formula  space group  case  theory  remark  total energy with respect to the P3m1 structure [meV/atom]
6H-SiC  P63mc  started as P63mc (form 2)  PBE  doubtful: it includes the strain energy of another functional's geometry  -540.3